Q: What does LAK + Boltzmann transport with a constant relaxation time give for V3B4 [Immm, No. 71] (r2SCAN-optimized geometry with lattice parameters a < b < c) (remark: the same calculation in r2SCAN missed its lab check on Hall coefficients for a constant mean free path)?
A: The ordinary weak-field Hall coefficient at 295 K (negative if electron-like) (field along a) is -3.69 ×10⁻¹⁰ m³/C, the ordinary weak-field Hall coefficient at 295 K (negative if electron-like) (field along b) is -0.888 ×10⁻¹⁰ m³/C, the ordinary weak-field Hall coefficient at 295 K (negative if electron-like) (field along c) is -1.53 ×10⁻¹⁰ m³/C and the ordinary weak-field Hall coefficient at 295 K (negative if electron-like) (averaged over directions) is -2.04 ×10⁻¹⁰ m³/C.

Task: estimate the PBEsol + Boltzmann transport with a constant relaxation time result for ZrCuGe [Pnma, No. 62] (relaxed using the r2SCAN functional, b the shortest axis and c the longest) (remark: the same calculation in r2SCAN missed its lab check on Hall coefficients for a constant mean free path).
Answer: ordinary weak-field Hall coefficient at 295 K (negative if electron-like) (field along a) 4.11 ×10⁻¹⁰ m³/C, ordinary weak-field Hall coefficient at 295 K (negative if electron-like) (field along b) 3.72 ×10⁻¹⁰ m³/C, ordinary weak-field Hall coefficient at 295 K (negative if electron-like) (field along c) 2.90 ×10⁻¹⁰ m³/C and ordinary weak-field Hall coefficient at 295 K (negative if electron-like) (averaged over directions) 3.58 ×10⁻¹⁰ m³/C

Task: estimate the HSE06 + Boltzmann transport with a constant relaxation time result for TlCu6S4 [I4/mmm] (r2SCAN structure) (remark: the same calculation in r2SCAN missed its lab check on Hall coefficients for a constant mean free path; so anisotropic that a polycrystal's value can lie far from the mean).
Answer: ordinary weak-field Hall coefficient at 295 K (negative if electron-like) (field along a) 1.29 ×10⁻¹⁰ m³/C, ordinary weak-field Hall coefficient at 295 K (negative if electron-like) (field along c) 7.05 ×10⁻¹⁰ m³/C and ordinary weak-field Hall coefficient at 295 K (negative if electron-like) (averaged over directions) 3.21 ×10⁻¹⁰ m³/C

Task: estimate the LAK + Boltzmann transport with a constant relaxation time result for Y2Au2In [P4/mbm, No. 127] (r2SCAN-relaxed structure) (remark: the same calculation in r2SCAN missed its lab check on Hall coefficients for a constant mean free path; the mean Hall coefficient's sign depends on the scattering that is assumed; so anisotropic that a polycrystal's value can lie far from the mean).
Answer: ordinary weak-field Hall coefficient at 295 K (negative if electron-like) (field along a) -0.912 ×10⁻¹⁰ m³/C, ordinary weak-field Hall coefficient at 295 K (negative if electron-like) (field along c) -2.08 ×10⁻¹⁰ m³/C and ordinary weak-field Hall coefficient at 295 K (negative if electron-like) (averaged over directions) -1.30 ×10⁻¹⁰ m³/C

Q: What does r2SCAN + Boltzmann transport with a constant relaxation time give for Mg3Ir [P63cm, No. 185] (r2SCAN-relaxed structure) (remark: this method missed its lab check on Hall coefficients for a constant mean free path; the mean Hall coefficient's sign depends on the scattering that is assumed)?
A: The ordinary weak-field Hall coefficient at 295 K (negative if electron-like) (field along a) is 0.300 ×10⁻¹⁰ m³/C, the ordinary weak-field Hall coefficient at 295 K (negative if electron-like) (field along c) is 3.79 ×10⁻¹⁰ m³/C and the ordinary weak-field Hall coefficient at 295 K (negative if electron-like) (averaged over directions) is 1.46 ×10⁻¹⁰ m³/C.

Q: What does r2SCAN + Boltzmann transport with a constant mean free path give for LaCu2Si2 [I4/mmm] (r2SCAN structure) (remark: this method missed its lab check)?
A: The ordinary weak-field Hall coefficient at 295 K (negative if electron-like) (field along a) is 4.12 ×10⁻¹⁰ m³/C, the ordinary weak-field Hall coefficient at 295 K (negative if electron-like) (field along c) is 1.90 ×10⁻¹⁰ m³/C and the ordinary weak-field Hall coefficient at 295 K (negative if electron-like) (averaged over directions) is 3.38 ×10⁻¹⁰ m³/C.

Task: estimate the r2SCAN + Boltzmann transport with electron-phonon scattering result for B11 ZrAg [P4/nmm, No. 129] (remark: this method missed its lab check on Hall coefficients for a constant mean free path).
Answer: ordinary weak-field Hall coefficient at 295 K (negative if electron-like) (field along a) 2.15 ×10⁻¹⁰ m³/C, ordinary weak-field Hall coefficient at 295 K (negative if electron-like) (field along c) 0.486 ×10⁻¹⁰ m³/C, ordinary weak-field Hall coefficient at 295 K (negative if electron-like) (averaged over directions) 1.59 ×10⁻¹⁰ m³/C and phonon-limited Hall mobility at 295 K (from the means over directions) 10 cm²/(V s)

Task: estimate the r2SCAN + spin-orbit coupling + Boltzmann transport with a constant relaxation time result for TaNiB [Cmcm, No. 63] (r²SCAN meta-GGA geometry, axes labelled b, a, c from longest to shortest) (remark: the same calculation in r2SCAN missed its lab check on Hall coefficients for a constant mean free path; a component's sign depends on the scattering that is assumed; so anisotropic that a polycrystal's value can lie far from the mean).
Answer: ordinary weak-field Hall coefficient at 295 K (negative if electron-like) (field along a) 4.99 ×10⁻¹⁰ m³/C, ordinary weak-field Hall coefficient at 295 K (negative if electron-like) (field along b) -0.452 ×10⁻¹⁰ m³/C, ordinary weak-field Hall coefficient at 295 K (negative if electron-like) (field along c) 1.24 ×10⁻¹⁰ m³/C and ordinary weak-field Hall coefficient at 295 K (negative if electron-like) (averaged over directions) 1.92 ×10⁻¹⁰ m³/C

Q: What does LAK + Boltzmann transport with a constant relaxation time give for titanium diantimonide (TiSb2) [I4/mcm, No. 140] (r2SCAN-relaxed structure) (remark: the same calculation in r2SCAN missed its lab check on Hall coefficients for a constant mean free path)?
A: The ordinary weak-field Hall coefficient at 295 K (negative if electron-like) (field along a) is -60.9 ×10⁻¹⁰ m³/C, the ordinary weak-field Hall coefficient at 295 K (negative if electron-like) (field along c) is 37.3 ×10⁻¹⁰ m³/C and the ordinary weak-field Hall coefficient at 295 K (negative if electron-like) (averaged over directions) is -28.2 ×10⁻¹⁰ m³/C.

Task: estimate the r2SCAN + Boltzmann transport with a constant mean free path result for Ni2NbSn [Fm-3m, No. 225] (r2SCAN-relaxed structure) (remark: this method missed its lab check; the lattice has imaginary phonons at 295 K in one or more functionals).
Answer: ordinary weak-field Hall coefficient at 295 K (negative if electron-like) -3.17 ×10⁻¹⁰ m³/C

Task: estimate the PBEsol + Boltzmann transport with a constant mean free path result for ScCu4Sn [F-43m, No. 216] (r2SCAN-relaxed structure) (remark: the same calculation in r2SCAN missed its lab check; the lattice has imaginary phonons at 295 K in one or more functionals).
Answer: ordinary weak-field Hall coefficient at 295 K (negative if electron-like) -2.56 ×10⁻¹⁰ m³/C

Q: What does r2SCAN + spin-orbit coupling + Boltzmann transport with a constant mean free path give for CuAl2-type Zr2Rh (r2SCAN-relaxed structure) (remark: the same calculation in r2SCAN missed its lab check; the lattice has imaginary phonons at 295 K in one or more functionals)?
A: The ordinary weak-field Hall coefficient at 295 K (negative if electron-like) (field along a) is 1.04 ×10⁻¹⁰ m³/C, the ordinary weak-field Hall coefficient at 295 K (negative if electron-like) (field along c) is -1.42 ×10⁻¹⁰ m³/C and the ordinary weak-field Hall coefficient at 295 K (negative if electron-like) (averaged over directions) is 0.221 ×10⁻¹⁰ m³/C.